Crystal; System; Functional; Voronoi spin population of the atom [electrons]
monoclinic HfO2; Ta_Hf-Y_Hf pair, charge -1, spin 1/2, about C1 symmetry, nucleus: Ta with 7 O at 2.00 to 2.24 Å, part of the defect and with the most spin; DD-PBE0 on HSE06 geometries; 0.670